First-principles data

With DFT-r2SCAN, we obtain for Rb3FeO3 (C2/m) a Λ_50 at room temperature (phonon BTE, r2SCAN) of 7.1 nm and a 4ph scattering rate Γ_4ph normalised by the total rate for heat-carrying modes at room temperature (BTE with r2SCAN force constants) of 14.8 %.
Calculations on Cd2Sn2Sb3P (C2) with r2SCAN+rVV10 yield a Λ_50 at room temperature (phonon BTE, r2SCAN) of 160.5 nm and a 4ph scattering rate Γ_4ph normalised by the total rate for heat-carrying modes at room temperature (BTE with r2SCAN force constants) of 15.8 %.
With DFT-r2SCAN, we obtain for Ca2Mn3O8 (C2/m) a Λ_50 at room temperature (phonon BTE, r2SCAN) of 61.0 nm and a 4ph scattering rate Γ_4ph normalised by the total rate for heat-carrying modes at room temperature (BTE with r2SCAN force constants) of 2.5 %.
With DFT-r2SCAN, we obtain for MnSbSe2Cl (C2/m) a Λ_50 at room temperature (phonon BTE, r2SCAN) of 9.2 nm and a 4ph scattering rate Γ_4ph normalised by the total rate for heat-carrying modes at room temperature (BTE with r2SCAN force constants) of 9.2 %.
With DFT-r2SCAN, we obtain for BaNb4O5F (P4/mmm) a Λ_50 at room temperature (phonon BTE, r2SCAN) of 15.6 nm and a 4ph scattering rate Γ_4ph normalised by the total rate for heat-carrying modes at room temperature (BTE with r2SCAN force constants) of 13.6 %.
With DFT-r2SCAN, we obtain for MnWO4 (P2/c) a Λ_50 at room temperature (phonon BTE, r2SCAN) of 21.5 nm and a 4ph scattering rate Γ_4ph normalised by the total rate for heat-carrying modes at room temperature (BTE with r2SCAN force constants) of 5.0 %.
Calculations on 2H-CuScO2 with DFT-r2SCAN yield a Λ_50 at room temperature (phonon BTE, r2SCAN) of 109.2 nm and a 4ph scattering rate Γ_4ph normalised by the total rate for heat-carrying modes at room temperature (BTE with r2SCAN force constants) of 11.7 %.
With DFT-r2SCAN, we obtain for Cr4SnSe8 (F-43m) a Λ_50 at room temperature (phonon BTE, r2SCAN) of 100.5 nm and a 4ph scattering rate Γ_4ph normalised by the total rate for heat-carrying modes at room temperature (BTE with r2SCAN force constants) of 3.5 %.